Simulation summary

Crystal; Functional; Remark; Enthalpy change of the reaction at 298 K [kJ/mol]
gas-phase oxidative addition Rh(MeCp) + HBr → RhH(MeCp)Br; r2SCAN-D4//ωB97X-D3(BJ); the same calculation in ωB97M-V missed its lab check on transition metals' reaction enthalpies; -264.0